Relaxed structures from a DFT study of interstitial O near the interface of Al2O3 on Ga-terminated GaAs(001)

They can include metastable forms and reference structures, such as a clean host or a free molecule. Learned potentials proposed many of the starting structures, and made any amorphous part.

A periodic cell (Al56As48Ga56H2O96), relaxed in r2SCAN:
258
Lattice="11.3358 0 0 0 11.3358 0 -0.0466 0.1965 31.2178" pbc="T T T"
Ga 8.727 8.723 0.199
Ga 8.114 2.827 0.259
O 1.801 4.151 0.257
Ga 2.455 8.889 0.298
Ga 0.088 0.078 0.377
Ga 5.28 0.501 0.489
Ga 5.913 5.578 0.682
Ga 2.915 2.955 0.989
As 9.825 4.307 1.412
As 1.261 7.144 1.519
As 7.244 7.322 1.708
As 4.146 10.03 1.672
As 9.916 10.11 1.785
As 6.96 1.503 1.887
As 1.389 1.402 1.956
As 4.385 4.422 2.104
Ga 11.246 2.99 3.035
Ga 8.571 5.744 3.051
Ga 2.711 5.863 3.112
Ga 5.653 8.632 3.072
Ga 11.309 8.56 3.086
Ga 8.45 0.076 3.217
Ga 2.819 11.34 3.284
Ga 5.719 2.942 3.432
As 9.863 1.579 4.535
As 1.334 4.374 4.508
As 9.923 7.151 4.541
As 4.192 7.251 4.511
As 7.172 4.429 4.628
As 1.356 9.941 4.601
As 7.015 10.005 4.587
As 4.216 1.475 4.664
Ga 11.283 0.112 5.929
Ga 5.62 5.811 5.932
Ga 8.463 8.558 5.948
Ga 2.752 2.946 5.963
Ga 8.508 2.957 6.027
Ga 11.317 5.771 5.99
Ga 2.808 8.598 6.014
Ga 5.643 0.085 6.054
As 4.211 4.369 7.343
As 9.879 10.013 7.344
As 1.353 1.507 7.381
As 7.067 1.536 7.41
As 9.908 4.362 7.426
As 1.392 7.179 7.411
As 7.029 7.184 7.391
As 4.208 10.011 7.432
Ga 2.776 0.096 8.814
Ga 8.484 0.088 8.781
Ga 5.612 2.95 8.79
Ga 11.288 2.915 8.818
Ga 2.818 5.768 8.796
Ga 8.445 5.755 8.807
Ga 5.627 8.597 8.827
Ga 11.295 8.617 8.796
As 4.208 1.513 10.2
As 9.873 1.485 10.23
As 1.389 4.343 10.17
As 7.027 4.343 10.233
As 4.199 7.194 10.235
As 9.855 7.198 10.192
As 1.371 10.014 10.249
As 7.066 10.027 10.191
Ga 5.648 0.091 11.6
Ga 2.764 2.92 11.585
Ga 8.414 2.868 11.637
Ga 5.622 5.793 11.639
Ga 11.308 5.773 11.551
Ga 8.448 8.61 11.625
Ga 11.297 0.1 11.672
Ga 2.785 8.594 11.692
As 9.904 4.32 12.919
As 4.157 4.349 12.96
As 4.267 10.039 13.046
As 1.388 1.54 13.058
As 7 1.46 13.105
As 1.333 7.129 13.054
As 6.996 7.26 13.054
As 9.884 9.979 13.061
Ga 8.494 5.76 14.237
Ga 2.892 0.164 14.432
Ga 5.493 2.946 14.401
Ga 11.279 2.988 14.434
Ga 2.778 5.7 14.444
Ga 11.311 8.587 14.5
Ga 8.435 11.314 14.498
Ga 5.548 8.608 14.601
As 6.997 4.442 15.565
As 9.873 1.494 15.79
As 9.834 7.042 15.814
As 1.587 9.97 15.768
As 1.358 4.314 15.947
As 4 7.186 15.893
As 4.123 1.645 15.982
As 7.086 9.953 16.084
Ga 8.22 2.89 16.874
Ga 0.221 0.191 16.955
Ga 5.617 5.806 17.03
Ga 5.811 0.393 17.212
Ga 0.159 5.974 17.306
Ga 8.199 8.013 17.328
Ga 2.378 2.713 17.582
Ga 2.64 8.58 17.672
O 6.991 1.776 17.869
O 6.658 7.149 17.936
O 0.894 7.68 17.883
H 5.031 4.734 18.022
O 1.285 1.233 18.171
O 8.699 3.694 18.438
O 11.156 10.406 18.405
O 4.312 8.397 18.63
O 4.783 11.228 18.675
O 9.414 7.998 18.841
Al 11.089 8.699 18.785
O 11.246 5.078 18.905
O 2.821 3.881 18.971
O 2.309 9.976 19.202
Al 7.538 2.431 19.483
Al 5.808 7.615 19.522
Al 1.109 11.287 19.537
Al 10.023 3.869 19.659
Al 4.011 9.753 19.776
Al 5.202 0.791 20.093
O 6.38 3.774 20.059
Al 4.376 4.045 20.054
Al 1.378 4.743 20.1
O 4.906 6.053 20.198
O 1.87 6.597 20.248
O 6.915 0.756 20.304
O 9.125 2.304 20.296
O 0.334 3.159 20.328
O 7.328 6.905 20.384
O 6.068 9.303 20.433
Al 8.864 7.689 20.562
O 11.296 8.591 20.562
O 4.343 2.234 20.673
O 10.889 11.283 20.748
O 9.037 4.904 20.839
Al 7.228 5.191 20.785
O 1.851 0.872 20.984
Al 3.451 6.697 21.011
O 3.825 8.446 21.144
O 8.728 9.372 21.083
O 3.055 4.646 21.237
Al 7.329 10.506 21.192
O 4.277 11.019 21.166
Al 9.732 1.125 21.341
Al 0.559 7.065 21.372
Al 0.894 2.199 21.648
O 0.293 5.287 21.627
Al 10.394 9.803 21.564
Al 3.38 1.188 21.808
O 9.857 7.13 22.033
O 8.565 0.242 22.22
Al 5.038 9.263 22.225
Al 9.977 5.252 22.372
O 6.755 5.194 22.503
O 10.769 1.835 22.609
O 2.166 2.721 22.793
O 6.483 10.322 22.838
O 3.534 6.551 22.875
Al 2.957 4.467 22.991
O 1.022 7.677 22.971
O 6.05 7.863 23.013
O 6.668 2.083 23.248
O 9.008 3.834 23.292
Al 5.38 6.184 23.28
O 10.715 9.705 23.298
O 3.98 0.832 23.441
Al 7.218 3.772 23.476
O 4.614 4.354 23.555
O 3.766 9.393 23.579
Al 2.627 7.944 23.731
Al 7.661 0.333 23.755
Al 10.614 7.611 23.789
Al 9.838 2.447 23.99
O 10.607 5.814 24.007
Al 7.145 8.849 24.085
O 1.48 0.696 24.291
Al 5.331 1.588 24.266
Al 0.349 10.686 24.438
Al 3.079 10.871 24.422
O 2.015 4.425 24.521
Al 1.528 2.566 24.613
O 8.248 10.187 24.589
O 8.733 7.801 24.685
O 8.775 1.374 24.837
O 1.734 9.64 24.821
O 11.145 3.088 24.947
O 5.288 6.256 25.035
O 6.786 4.167 25.13
O 6.421 0.492 25.218
Al 4.973 4.424 25.33
Al 10.834 4.802 25.39
O 2.298 7.167 25.388
O 4.636 2.625 25.481
O 10.985 8.152 25.524
Al 9.48 9.371 25.527
O 6.099 8.953 25.611
O 10.65 10.737 25.865
O 3.974 11.359 25.922
Al 2.215 5.465 25.957
Al 1.306 8.471 26.095
O 9.356 5.116 26.325
Al 5.813 7.329 26.293
Al 7.823 1.122 26.427
O 2.012 2.301 26.381
Al 5.647 10.516 26.381
Al 8.922 7.078 26.514
Al 3.68 1.697 26.587
O 3.731 4.846 26.577
Al 7.577 4.535 26.674
O 0.608 5.246 26.709
O 7.29 6.483 26.79
O 7.948 2.763 27.036
O 8.881 8.888 27.119
O 4.483 7.251 27.462
O 2.09 9.147 27.485
Al 10.619 11.051 27.619
O 6.713 11.466 27.613
O 9.121 0.664 27.844
Al 0.871 2.273 27.809
O 6.052 4.485 27.803
O 4.833 9.828 27.884
O 10.691 3.169 27.999
O 9.916 6.883 28.006
O 0.735 0.548 28.101
Al 10.416 5.156 28.109
Al 4.477 5.523 28.122
O 4.349 1.665 28.195
Al 3.627 8.569 28.242
Al 9.032 2.644 28.438
O 11.064 9.635 28.572
O 8.654 4.494 28.786
Al 9.68 8.52 28.784
Al 4.834 11.316 28.796
Al 1.548 10.169 29.049
O 1.882 2.86 29.134
O 3.096 5.375 29.105
Al 7.714 11.451 29.227
Al 6.987 4.882 29.27
O 5.795 6.208 29.35
O 3.073 11.308 29.373
Al 3.153 1.733 29.542
O 0.136 5.356 29.583
O 8.449 9.842 29.745
Al 1.76 4.597 29.791
O 2.784 8.732 29.761
O 8.242 1.897 29.887
O 6.031 11.461 30.092
H 10.685 1.142 30.511
O 5.306 6.897 30.53
O 9.802 7.713 30.495
O 1.11 10.301 30.837
O 6.853 4.399 30.944
O 3.979 2.024 31.056
Ga 10.881 6.249 31.152

A periodic cell (Al56As48Ga56H2O96), relaxed in r2SCAN:
258
Lattice="11.3358 0 0 0 11.3358 0 -0.0466 0.1965 31.2178" pbc="T T T"
Ga 8.728 8.722 0.197
Ga 8.115 2.826 0.258
O 1.804 4.152 0.256
Ga 2.455 8.889 0.296
Ga 0.089 0.079 0.374
Ga 5.281 0.501 0.488
Ga 5.914 5.576 0.682
Ga 2.916 2.955 0.987
As 9.826 4.306 1.411
As 1.262 7.144 1.518
As 7.245 7.321 1.706
As 4.147 10.03 1.671
As 9.917 10.11 1.783
As 6.961 1.503 1.886
As 1.39 1.402 1.954
As 4.386 4.421 2.104
Ga 11.247 2.989 3.035
Ga 8.572 5.744 3.05
Ga 2.712 5.863 3.111
Ga 5.654 8.631 3.07
Ga 11.31 8.56 3.084
Ga 8.451 0.075 3.216
Ga 2.819 11.34 3.282
Ga 5.72 2.941 3.431
As 9.864 1.578 4.533
As 1.335 4.373 4.507
As 9.924 7.151 4.54
As 4.192 7.251 4.509
As 7.173 4.429 4.627
As 1.357 9.941 4.599
As 7.016 10.005 4.585
As 4.217 1.474 4.663
Ga 11.284 0.111 5.928
Ga 5.621 5.81 5.931
Ga 8.464 8.558 5.947
Ga 2.753 2.946 5.962
Ga 8.509 2.957 6.026
Ga 11.318 5.77 5.989
Ga 2.808 8.598 6.012
Ga 5.644 0.085 6.053
As 4.212 4.368 7.342
As 9.88 10.012 7.343
As 1.354 1.506 7.38
As 7.068 1.536 7.409
As 9.909 4.362 7.425
As 1.393 7.179 7.41
As 7.029 7.183 7.39
As 4.208 10.01 7.431
Ga 2.777 0.095 8.813
Ga 8.485 0.088 8.78
Ga 5.612 2.949 8.789
Ga 11.288 2.915 8.816
Ga 2.819 5.767 8.795
Ga 8.445 5.755 8.805
Ga 5.628 8.596 8.826
Ga 11.296 8.616 8.795
As 4.209 1.513 10.198
As 9.874 1.485 10.229
As 1.39 4.342 10.169
As 7.027 4.343 10.232
As 4.2 7.194 10.234
As 9.856 7.197 10.191
As 1.372 10.013 10.248
As 7.067 10.027 10.19
Ga 5.649 0.09 11.599
Ga 2.766 2.919 11.584
Ga 8.415 2.867 11.636
Ga 5.623 5.792 11.638
Ga 11.309 5.772 11.55
Ga 8.449 8.609 11.624
Ga 11.298 0.099 11.671
Ga 2.786 8.594 11.691
As 9.905 4.319 12.918
As 4.158 4.348 12.96
As 4.268 10.038 13.045
As 1.389 1.54 13.057
As 7.001 1.46 13.104
As 1.334 7.129 13.053
As 6.997 7.259 13.053
As 9.885 9.979 13.06
Ga 8.495 5.759 14.236
Ga 2.893 0.163 14.431
Ga 5.494 2.945 14.4
Ga 11.28 2.987 14.433
Ga 2.779 5.699 14.443
Ga 11.312 8.586 14.499
Ga 8.436 11.314 14.497
Ga 5.549 8.607 14.6
As 6.998 4.441 15.565
As 9.874 1.493 15.789
As 9.835 7.042 15.813
As 1.588 9.969 15.767
As 1.359 4.313 15.946
As 4.001 7.185 15.892
As 4.124 1.644 15.981
As 7.088 9.952 16.083
Ga 8.222 2.89 16.873
Ga 0.222 0.19 16.954
Ga 5.618 5.806 17.03
Ga 5.813 0.393 17.211
Ga 0.16 5.974 17.306
Ga 8.2 8.013 17.327
Ga 2.379 2.713 17.581
Ga 2.642 8.579 17.671
O 6.993 1.776 17.868
O 6.66 7.149 17.935
O 0.896 7.679 17.882
H 5.032 4.735 18.022
O 1.286 1.233 18.17
O 8.7 3.694 18.437
O 11.158 10.405 18.404
O 4.313 8.397 18.629
O 4.784 11.227 18.674
O 9.415 7.998 18.84
Al 11.091 8.699 18.784
O 11.247 5.078 18.905
O 2.821 3.881 18.97
O 2.31 9.976 19.201
Al 7.54 2.43 19.482
Al 5.81 7.615 19.521
Al 1.111 11.287 19.536
Al 10.024 3.869 19.658
Al 4.012 9.753 19.775
Al 5.204 0.79 20.092
O 6.382 3.774 20.058
Al 4.376 4.045 20.053
Al 1.379 4.743 20.099
O 4.907 6.052 20.197
O 1.871 6.596 20.248
O 6.916 0.756 20.303
O 9.127 2.304 20.295
O 0.336 3.159 20.327
O 7.329 6.904 20.383
O 6.069 9.303 20.432
Al 8.865 7.689 20.561
O 11.298 8.591 20.561
O 4.344 2.233 20.672
O 10.89 11.283 20.748
O 9.038 4.904 20.838
Al 7.229 5.191 20.784
O 1.852 0.872 20.983
Al 3.452 6.697 21.01
O 3.826 8.445 21.143
O 8.729 9.371 21.082
O 3.056 4.646 21.236
Al 7.33 10.506 21.191
O 4.279 11.019 21.165
Al 9.733 1.125 21.34
Al 0.56 7.065 21.371
Al 0.895 2.198 21.647
O 0.294 5.287 21.626
Al 10.395 9.802 21.563
Al 3.381 1.188 21.807
O 9.859 7.13 22.031
O 8.567 0.242 22.219
Al 5.039 9.262 22.224
Al 9.978 5.251 22.372
O 6.756 5.194 22.502
O 10.77 1.835 22.608
O 2.167 2.72 22.793
O 6.484 10.322 22.837
O 3.535 6.551 22.874
Al 2.958 4.467 22.99
O 1.024 7.676 22.97
O 6.052 7.863 23.012
O 6.669 2.083 23.247
O 9.009 3.834 23.291
Al 5.381 6.184 23.279
O 10.715 9.704 23.297
O 3.981 0.832 23.44
Al 7.219 3.772 23.475
O 4.615 4.354 23.555
O 3.767 9.393 23.578
Al 2.628 7.944 23.73
Al 7.662 0.333 23.754
Al 10.615 7.611 23.789
Al 9.84 2.447 23.99
O 10.607 5.814 24.006
Al 7.146 8.849 24.084
O 1.481 0.696 24.29
Al 5.332 1.588 24.265
Al 0.35 10.686 24.437
Al 3.08 10.871 24.421
O 2.016 4.425 24.52
Al 1.529 2.566 24.612
O 8.249 10.187 24.588
O 8.734 7.801 24.684
O 8.776 1.373 24.837
O 1.735 9.64 24.821
O 11.146 3.088 24.947
O 5.29 6.256 25.034
O 6.787 4.167 25.129
O 6.422 0.492 25.217
Al 4.975 4.424 25.329
Al 10.835 4.802 25.389
O 2.299 7.167 25.387
O 4.638 2.625 25.48
O 10.986 8.151 25.524
Al 9.481 9.371 25.526
O 6.1 8.953 25.61
O 10.651 10.737 25.864
O 3.975 11.359 25.922
Al 2.216 5.465 25.956
Al 1.307 8.471 26.094
O 9.357 5.115 26.324
Al 5.814 7.328 26.293
Al 7.824 1.122 26.426
O 2.013 2.301 26.38
Al 5.648 10.516 26.38
Al 8.923 7.079 26.513
Al 3.681 1.697 26.586
O 3.732 4.845 26.575
Al 7.578 4.535 26.673
O 0.609 5.245 26.708
O 7.292 6.483 26.79
O 7.949 2.763 27.035
O 8.882 8.888 27.118
O 4.484 7.251 27.46
O 2.09 9.147 27.485
Al 10.62 11.051 27.617
O 6.713 11.466 27.612
O 9.122 0.664 27.842
Al 0.872 2.273 27.808
O 6.053 4.484 27.802
O 4.834 9.828 27.883
O 10.691 3.169 27.999
O 9.917 6.883 28.005
O 0.736 0.549 28.1
Al 10.417 5.156 28.107
Al 4.477 5.523 28.121
O 4.35 1.666 28.195
Al 3.628 8.568 28.241
Al 9.033 2.644 28.437
O 11.065 9.635 28.571
O 8.653 4.494 28.784
Al 9.681 8.52 28.783
Al 4.835 11.316 28.795
Al 1.548 10.17 29.048
O 1.883 2.861 29.133
O 3.095 5.377 29.102
Al 7.715 11.451 29.226
Al 6.987 4.881 29.269
O 5.794 6.206 29.349
O 3.074 11.309 29.372
Al 3.154 1.733 29.541
O 0.135 5.356 29.583
O 8.449 9.842 29.744
Al 1.76 4.598 29.789
O 2.785 8.732 29.76
O 8.242 1.897 29.886
O 6.032 11.461 30.091
H 10.685 1.144 30.51
O 5.304 6.893 30.53
O 9.803 7.713 30.494
O 1.11 10.301 30.836
O 6.854 4.397 30.943
O 3.98 2.024 31.055
Ga 10.882 6.249 31.151

A periodic cell (Al56As48Ga56H2O96), relaxed in r2SCAN:
258
Lattice="11.3358 0 0 0 11.3358 0 -0.0466 0.1965 31.2178" pbc="T T T"
Ga 8.662 8.689 0.178
Ga 8.163 2.742 0.274
O 1.704 4.079 0.267
Ga 5.776 5.497 0.324
Ga 2.465 8.788 0.315
Ga 0.095 11.273 0.337
Ga 5.273 0.506 0.514
Ga 2.841 2.895 0.99
As 9.807 4.286 1.399
As 7.047 7.258 1.491
As 1.186 7.133 1.558
As 4.094 10.043 1.674
As 9.87 10.059 1.763
As 1.318 1.331 1.935
As 6.959 1.48 1.908
As 4.345 4.442 1.957
Ga 8.442 5.736 2.926
Ga 11.206 2.961 3.013
Ga 5.587 8.601 3.003
Ga 2.674 5.834 3.065
Ga 11.243 8.533 3.106
Ga 8.427 0.042 3.219
Ga 5.679 2.98 3.348
Ga 2.779 11.329 3.287
As 9.832 1.557 4.525
As 1.311 4.34 4.474
As 9.808 7.116 4.481
As 4.149 7.225 4.475
As 6.973 9.951 4.543
As 4.185 1.5 4.614
As 7.119 4.437 4.585
As 1.312 9.923 4.595
Ga 11.25 0.097 5.926
Ga 11.251 5.745 5.922
Ga 5.577 5.804 5.91
Ga 8.411 8.532 5.934
Ga 5.606 0.074 5.992
Ga 2.722 2.935 5.95
Ga 8.459 2.95 5.987
Ga 2.769 8.573 5.989
As 4.177 4.359 7.33
As 9.837 9.993 7.325
As 1.325 1.495 7.37
As 7.026 1.519 7.373
As 9.867 4.346 7.394
As 1.335 7.153 7.367
As 6.985 7.167 7.384
As 4.175 10.002 7.393
Ga 2.753 0.082 8.795
Ga 8.449 0.08 8.757
Ga 5.582 2.935 8.768
Ga 11.255 2.909 8.796
Ga 8.415 5.743 8.79
Ga 2.773 5.759 8.77
Ga 5.592 8.596 8.807
Ga 11.263 8.601 8.773
As 4.184 1.501 10.187
As 9.844 1.477 10.211
As 1.358 4.334 10.158
As 7.001 4.329 10.218
As 4.163 7.189 10.213
As 9.829 7.184 10.18
As 1.345 9.999 10.23
As 7.037 10.021 10.178
Ga 11.286 5.768 11.546
Ga 5.628 0.086 11.593
Ga 2.743 2.914 11.572
Ga 8.395 2.862 11.627
Ga 5.597 5.788 11.618
Ga 8.426 8.605 11.611
Ga 11.276 0.093 11.653
Ga 2.762 8.589 11.682
As 9.886 4.314 12.917
As 1.369 1.534 13.049
As 4.139 4.344 12.952
As 6.977 7.252 13.043
As 4.248 10.034 13.041
As 6.984 1.456 13.101
As 1.317 7.125 13.051
As 9.867 9.974 13.051
Ga 8.481 5.761 14.237
Ga 2.879 0.165 14.429
Ga 5.482 2.947 14.397
Ga 11.267 2.984 14.433
Ga 2.767 5.698 14.443
Ga 11.3 8.589 14.496
Ga 8.426 11.313 14.493
Ga 5.54 8.606 14.596
As 6.988 4.441 15.569
As 9.865 1.49 15.795
As 9.83 7.043 15.817
As 1.579 9.97 15.771
As 3.999 7.179 15.895
As 4.115 1.647 15.983
As 1.349 4.313 15.951
As 7.083 9.951 16.084
Ga 8.22 2.896 16.881
Ga 0.221 0.194 16.964
Ga 5.622 5.81 17.042
Ga 5.814 0.4 17.209
Ga 0.16 5.982 17.314
Ga 8.21 8.018 17.341
Ga 2.377 2.725 17.595
Ga 2.652 8.575 17.669
O 6.988 1.786 17.881
O 6.67 7.149 17.947
O 0.905 7.682 17.895
H 5.039 4.739 18.04
O 1.286 1.241 18.179
O 8.709 3.701 18.445
O 11.165 10.412 18.42
O 4.322 8.398 18.634
O 4.795 11.224 18.676
Al 11.109 8.706 18.805
O 11.255 5.095 18.92
O 9.433 8.008 18.857
O 2.824 3.894 18.989
O 2.317 9.983 19.21
Al 7.55 2.439 19.492
Al 5.827 7.622 19.533
Al 1.12 11.295 19.544
Al 10.034 3.882 19.668
Al 4.018 9.753 19.775
Al 5.223 0.787 20.088
O 6.401 3.785 20.078
Al 4.396 4.055 20.06
Al 1.391 4.758 20.111
O 4.93 6.062 20.208
O 6.933 0.755 20.31
O 9.139 2.313 20.302
O 0.346 3.175 20.337
O 1.893 6.605 20.271
O 7.351 6.915 20.398
O 6.089 9.308 20.435
Al 8.892 7.69 20.579
O -0.01 8.603 20.583
O 4.364 2.235 20.662
Al 7.246 5.203 20.803
O 10.909 11.285 20.767
O 9.059 4.918 20.858
O 1.864 0.894 20.985
Al 3.477 6.696 21.03
O 8.75 9.368 21.115
O 3.846 8.447 21.152
Al 7.346 10.503 21.195
O 4.29 11.019 21.166
Al 9.753 1.134 21.344
O 3.095 4.658 21.261
Al 0.589 7.08 21.402
Al 10.417 9.807 21.591
Al 0.909 2.219 21.658
O 0.328 5.297 21.651
Al 3.4 1.192 21.793
O 9.901 7.14 22.05
O 8.587 0.245 22.219
Al 5.039 9.277 22.232
Al 10.01 5.269 22.39
O 6.774 5.216 22.523
O 10.78 1.855 22.61
O 2.172 2.748 22.808
O 6.486 10.335 22.839
O 3.558 6.553 22.904
Al 2.986 4.482 23.02
O 1.068 7.691 23.011
O 6.052 7.875 23.026
O 6.696 2.124 23.24
O 9.041 3.864 23.314
Al 5.401 6.19 23.316
O 10.762 9.695 23.327
O 4 0.867 23.429
Al 7.252 3.806 23.503
O 4.639 4.362 23.604
O 3.734 9.409 23.586
Al 7.684 0.352 23.743
Al 10.671 7.627 23.828
Al 2.663 7.918 23.79
Al 9.86 2.462 23.996
O 10.652 5.832 24.027
Al 7.166 8.843 24.083
Al 5.343 1.651 24.242
O 1.497 0.688 24.263
Al 3.08 10.902 24.421
Al 0.389 10.666 24.487
Al 1.551 2.574 24.61
O 2.041 4.44 24.554
O 8.252 10.195 24.58
O 8.777 7.809 24.685
O 8.784 1.396 24.836
O 11.172 3.089 24.958
O 1.78 9.696 25.029
O 5.299 6.283 25.071
O 6.451 0.535 25.187
O 6.824 4.207 25.154
Al 5.01 4.45 25.391
Al 10.871 4.807 25.399
O 4.691 2.644 25.516
O 2.334 7.179 25.46
Al 9.49 9.381 25.517
O 11.035 8.183 25.569
O 6.129 8.951 25.614
O 10.615 10.781 25.84
O 4.015 11.409 25.869
Al 2.252 5.459 26.012
Al 1.355 8.459 26.242
Al 5.69 10.571 26.248
O 9.387 5.127 26.327
Al 7.818 1.142 26.419
O 2.036 2.287 26.376
Al 5.826 7.332 26.351
Al 8.945 7.094 26.511
Al 3.717 1.717 26.602
O 3.76 4.843 26.63
Al 7.604 4.56 26.715
O 0.629 5.239 26.736
O 7.32 6.501 26.823
O 7.929 2.767 27.049
O 8.873 8.903 27.103
O 4.559 7.198 27.576
O 4.562 9.896 27.55
Al 10.546 11.073 27.575
O 6.639 11.416 27.612
O 9.055 0.65 27.804
Al 0.876 2.271 27.785
O 6.059 4.504 27.803
O 2.071 8.967 27.792
O 0.718 0.526 28.041
O 10.689 3.147 27.983
O 9.942 6.91 27.997
Al 10.42 5.178 28.095
O 4.337 1.6 28.219
Al 4.512 5.49 28.248
Al 9.026 2.672 28.441
Al 3.686 8.4 28.544
O 10.999 9.684 28.533
O 8.634 4.517 28.742
Al 9.649 8.537 28.779
O 5.257 9.407 28.826
Al 4.9 11.244 28.81
Al 1.424 10.301 28.955
O 3.056 5.28 29.112
O 1.861 2.778 29.15
Al 7.713 11.46 29.238
Al 6.957 4.864 29.294
O 3.063 11.197 29.347
Al 3.138 1.64 29.548
O 0.108 5.332 29.584
O 5.681 6.035 29.725
O 8.43 9.842 29.732
Al 1.713 4.533 29.805
O 8.331 1.858 29.887
O 6.067 0.264 30.112
O 3.162 8.175 30.141
H 10.74 0.973 30.42
O 9.775 7.708 30.479
O 1.132 10.157 30.742
O 6.902 4.222 30.925
O 3.918 1.961 31.072
Ga 10.859 6.242 31.148
